Simulation summary

| crystal | symmetry | system | functional | remark | result | experiment |
|---|---|---|---|---|---|---|
| NaCl-type yttrium arsenide | - | Ge_As, 1-in-16 replacement | r2SCAN | - | lattice constant a 5.828 Å; mean distance between the dopant and its 6 nearest neighbours 2.910 Å; volumetric strain based on volume per atom 0.111 % | - |
| InGaS3 | C2/m | (100) surface, 8.0 Å film | PBEsol | - | electron affinity 5.29 eV | - |
| lanthanum diantimonide (LaSb2) | Cmce | (110)-oriented surface, slab thickness = 9.0 Å | PBEsol | doubtful | E_vac − E_F 3.33 eV | - |
| CrN3TiZr(010) surface | Imm2 | slab thickness = 8.8 Å | r2SCAN | - | D(E) averaged from about 0.2 eV below to about 0.2 eV above E_F 0.279 states/eV per atom; near-E_F spin polarization -54.75 %; largest local magnetic moment (spin contribution) 3.211 Bohr magnetons | - |
| Co2FePd(110) surface | P4mm | slab thickness = 5.6 Å | PBE | - | calculated band gap 0.00 eV | - |
| Si2Sn(100) surface | I41/amd | H-passivated thin film, t = 8.2 Å | RPBE | - | ionization energy 4.27 eV | - |
| ordered Al0.75In0.25N | Pmmm | - | GW (G0W0@PBE) | - | calculated band gap 3.70 eV | - |
| CO6SiTi | P2 | - | r2SCAN | doubtful: it includes the strain energy of another functional's geometry | formation energy referenced to the C222 phases of TiSi2O6 and TiC2O6 -1.155 meV atom⁻¹ | - |
| ordered SnSe1.25S0.75 | - | nanosheet | PBE0@PBE | doubtful | ionization energy 7.08 eV | - |
| GeSi4 | C2 | neutral O interstitial, 30-atom cell | PBEsol | - | greatest distance moved by any host atom 0.421 Å | - |
| zinc-blende aluminum nitride(110) surface | - | slab thickness = 7.7 Å | r2SCAN | - | electron affinity 2.79 eV | AlN (P63mc): electron affinity = 1.9 eV |
| orthorhombic silver aluminate(010) surface | - | slab thickness = 3.4 Å | HSE06@PBE | - | calculated band gap 3.00 eV | bulk AgAlO2 (orthorhombic β, Pna21): band gap = 2.95 eV |
| monoclinic gallium(III) sulfide(010) surface | Cc | slab thickness = 12.8 Å | HSE06@PBE | - | ionization energy 6.61 eV | - |
| B2Si13Sn15 | Cm | close pair | PBEsol | doubtful: it includes the strain energy of another functional's geometry | E_int of the pair (< 0 for attraction) 0.271 eV | - |
| ZrTi2SnS8 | Pm | sheet, 2 layers | PBE+D3(BJ) | - | electron affinity 5.92 eV | - |
| LiLu2Pt(110) surface | Fm-3m | slab thickness = 4.8 Å | r2SCAN | - | γ_surf 1.11 J/m^2 | - |